Calculated properties

We ran DFT-PBEsol on the (010) surface of SnGe4Te5 [Cm] (8.4 Å film) and found that its conduction band minimum below the vacuum level is 4.1 eV.
When a cadmium dopant on a zinc site (Cd_Zn) in trigonal FeZn₂Al₆ [P31m, no. 157] (1 in 12) is calculated with r2SCAN+SOC, the near-Fermi-level density of states (DOS, window half-width ≈ 0.4 eV) is 0.381 states/eV per atom.
When a slab cut parallel to the (0001) plane of V₂Ru (about 13 Å thick ({111} on the underlying cubic axes), with Ta for the outermost V) is calculated with hybrid DFT (HSE06), the near-Fermi-level density of states (DOS, window half-width ≈ 0.2 eV) is 0.518 states/eV per atom.
We ran OFR2 on a (110)-oriented monoclinic LaPtGe₃ surface [P2/m, no. 10] (12.0 Å film) (remark: doubtful: it includes the strain energy of another functional's geometry) and found that its surface energy γ is 0.9 J/m².
When a (001)-oriented tetragonal Pt₈Ni surface [I4/mmm, no. 139] (5.8 Å film) is calculated with PET-OMat-S (machine-learned potential), the surface energy γ is 2.0 J/m².
We ran BEEF-vdW on a neutral Al vacancy (site 4 of 5) in Sr2GaAl7 [P-4m2] (40-atom cell) and found that its near-Fermi-level density of states (DOS, window half-width ≈ 0.4 eV) is 0.303 states/eV per atom.
We ran PBEsol+D3(BJ) on tetragonal In₁₂Ga₃SiN₁₄ [I4̄, no. 82] and found that its maximum local spin moment is 0.146 μ_B.
When MgRuO4 [P2/c] is calculated with DFT-PBEsol, the near-Fermi-level density of states (DOS, window half-width ≈ 0.4 eV) is 0.618 states/eV per atom.
We ran PBEsol+DMFT on a neutral tantalum vacancy defect (v_Ta) in cubic TaFeCo₄ [F4̄3m, no. 216] (24-atom cell) and found that its largest screened d-shell local moment in the paramagnetic phase is 2.532 μ_B and its instantaneous d-shell moment (maximum over sites) is 2.756 μ_B.
We ran r2SCAN+SOC on Pb substituting for Si in Y2RuFeSi2 [P-4m2] (1 in 8) (remark: doubtful: it includes the strain energy of another functional's geometry) and found that its ΔE_sub is 1.9 eV.
When FeRuZn6 [Cmcm] is calculated with DFT (LDA) (remark: not the ground state), the near-Fermi-level density of states (DOS, window half-width ≈ 0.4 eV) is 0.426 states/eV per atom, the spin polarisation in the vicinity of the Fermi level is -33.97 % and the maximum local spin moment is 1.929 μ_B.
We ran HSEsol on a (101)-oriented tetragonal Hf₂TiSi₂ surface [P4/mbm, no. 127] (11.3 Å film) and found that its calculated VBM–CBM gap is 0.0 eV.
We ran DFT-PBEsol on a (001)-oriented orthorhombic Sc₃Se surface [Cmcm, no. 63] (16.9 Å film) and found that its near-Fermi-level density of states (DOS, window half-width ≈ 0.2 eV) is 1.147 states/eV per atom.
When GaAl5P3Sb3 [Pmm2] is calculated with LAK, the electron effective mass m* is 0.37 m₀.
We ran PET-OMat-S (machine-learned potential) on Sc2HfZrRh12 [I4/mmm] and found that its heat of formation is -0.7 eV/atom.
When a neutral palladium-on-gallium antisite (Pd_Ga) (4-fold site) in tetragonal Y₂Pd₄Ga₃Ge [P4̄m2, no. 115] (30-atom cell, from the pure elements) is calculated with BEEF-vdW (remark: doubtful: it includes the strain energy of another functional's geometry), the E_f is 0.3 eV.
We ran TASK on a (100)-oriented tetragonal GaAl₄N₅ surface [I4̄, no. 82] (7.0 Å film) and found that its valence band maximum below the vacuum level is 5.7 eV.
When a neutral silver vacancy defect (v_Ag) in tetragonal AgZn₂GaO₄ [I4̄2m, no. 121] (32-atom cell, from the pure elements) is calculated with DFT-PBEsol, the E_f is 0.8 eV.
We ran MACE-MPA-0+D3(BJ) (machine-learned potential) on K2HfZrO6 [Cm] and found that its bulk elastic modulus is 99 GPa.
When BaPd2S4 [P21/m] is calculated with hybrid DFT (HSE06), the length of lattice vector a is 6.707 angstrom, the b is 6.825 angstrom and the cell length c is 7.287 angstrom.
We ran DFT (r2SCAN) on a slab cut parallel to the (100) plane of CaFe₂SiP (about 8 Å thick, with Ba for the outermost Ca) (remark: doubtful: the cell isn't fully relaxed) and found that its net magnetic moment μ is 0.9 μB per atom.
When a (110)-oriented tetragonal Fe₄Pt surface [I4/m, no. 87] (9.2 Å film) is calculated with hybrid DFT (HSE06), the near-Fermi-level density of states (DOS, window half-width ≈ 0.2 eV) is 0.298 states/eV per atom, the spin polarisation in the vicinity of the Fermi level is -15.32 % and the maximum local spin moment is 3.391 μ_B.
When a neutral Ca-on-Zn antisite in CaZnGa3 [I-4m2] (25-atom cell, from the pure elements) is calculated with MACE-MPA-0 (machine-learned potential), the E_f is 0.7 eV.
When LiAgAl2Sn2Se8 [Imm2] is calculated with DFT (r2SCAN) (remark: doubtful), the directional harmonic mean hole mass ⟨1/m_h*⟩⁻¹ is 0.856 m₀.
We ran r2SCAN+rVV10 on a (101̄0)-oriented hexagonal ScZn₂ surface [P6₃/mmc, no. 194] (9.0 Å film) and found that its calculated VBM–CBM gap is 0.0 eV.
We ran r2SCAN-L on hexagonal Zr₆RuInSi [P6̄, no. 174] and found that its near-Fermi-level density of states (DOS, window half-width ≈ 0.4 eV) is 1.084 states/eV per atom and its mixing energy relative to Zr₆RuSi₂ and Zr₆RuIn₂ in the P6̄2m structure is -9.849 meV atom⁻¹.
We ran HLE16 on a niobium dopant on a tellurium site (Nb_Te) in a sheet of ZrTeS₄ (1 in 6) and found that its valence band maximum below the vacuum level is 7.1 eV.
We ran PBEsol+DMFT on hexagonal Sc₃Hf₃MnTe₂ [P6̄2m, no. 189] and found that its largest screened d-shell local moment in the paramagnetic phase is 0.619 μ_B, its instantaneous d-shell moment (maximum over sites) is 2.014 μ_B and its quasiparticle mass enhancement is 1.172.
When trigonal SrAu₂AgZn₂ [P3̄m1, no. 164] is calculated with DFT-PBEsol, the near-Fermi-level density of states (DOS, window half-width ≈ 0.2 eV) is 0.374 states/eV per atom, the Hill-averaged shear modulus G_H is 27.56 GPa, the VRH Young's modulus is 73.32 GPa, the c11 is 139.5 GPa, the c12 is 79.17 GPa and the c13 is 49.01 GPa.
When nickel(II) aluminate spinel is calculated with DFT-PBEsol, the bulk elastic modulus is 205 GPa.
We ran r2SCAN+D3(BJ) on TaWS3Se [P1] and found that its length of lattice vector a is 3.280 angstrom, its b is 5.692 angstrom and its cell length c is 12.82 angstrom.
We ran DFT-PBEsol on In4PSb3 [R3m] (remark: without LO-TO splitting) and found that its highest Γ-point phonon frequency is 291 cm^-1.